Simulation summary

| Crystal | Space group | System | Theory | Result |
|---|---|---|---|---|
| (110) Zr2HfCN2 surface | No. 107 | slab thickness = 9.2 Å | PBE | mean nearest-neighbor separation 2.206 Å; extent of the slab's atomic coordinates along the surface normal 7.102 Å; minimum nearest-neighbour distance 2.100 Å |
| AlNbHfC | No. 164 | N_C defect (next to 6 Hf), substitution level 1/8 | r2SCAN | unit-cell parameter a 3.175 Å; c-axis lattice parameter 14.11 Å; average nearest-neighbor distance at the 6-coordinate dopant site 2.230 Å; relative variation of the volume per atom -0.808 % |